Computed values

Crystal & Space group & Theory & Result \\
\hline
CaLa3Fe & Pm-3m & r2SCAN meta-GGA & nearest neighbours (La–Fe) 2.79 Å; nearest neighbours (Ca–La) 3.95 Å \\
NbCr2B4 & Immm & r2SCAN meta-GGA & nearest neighbours (B–B) 1.78 Å; nearest neighbours (Cr–B) 2.20 Å; nearest neighbours (Nb–B) 2.38 Å \\
double perovskite Cs2NaErCl6 & - & r²SCAN+rVV10 & nearest neighbours (Er–Cl) 2.59 Å; nearest neighbours (Na–Cl) 2.71 Å; nearest neighbours (Cs–Cl) 3.74 Å \\
Sr7Al4Ge9 & Fmm2 & r2SCAN meta-GGA & nearest neighbours (Al–Ge) 2.41 Å; nearest neighbours (Sr–Ge) 3.07 Å \\